First-principles data

Calculations on AuHgNi<sub>10</sub> (space group No. 12) with optB88-vdW yield a net magnetization of 0.4 μ_B/atom.